First-principles data

With harmonic transition-state theory on RPBE//rev-vdW-DF2, we obtain for the reaction N2H4* → 2 NH2* on Ru(0001) precovered with 3.1 Me-amd per nm² (1.59 nm² cell, Me-amd: N,N'-dimethylacetamidinate) a log10 of the backward rate constant in s⁻¹ (300 °C, per site at unit coverages) of -11.3.
With harmonic transition-state theory on optB88-vdW//rev-vdW-DF2, we obtain for the reaction Mo(PhMe)2* + O* → Mo(cyclo[C(CH2)CHCHCHCHCH])(PhMe)* + OH* on Mo(110) (remark: the same calculation in rev-vdW-DF2 missed its lab check on barriers; an adsorbate's ring lies on the surface, and has nearly left its metal) a log10 of the backward rate constant in s⁻¹ (300 °C, per site at unit coverages) of -16.0.
Calculations on cyclo[CH(O)CHCHCH2CHCH]* + O* → cyclo[CH(O)CHCHCHCHCH]* + OH* on Rh(100) with harmonic transition-state theory on rev-vdW-DF2 (remark: this method missed its lab check on barriers; a lower minimum than the products' lies just after the saddle) yield a log10 of the backward rate constant in s⁻¹ (300 °C, per site at unit coverages) of 0.3.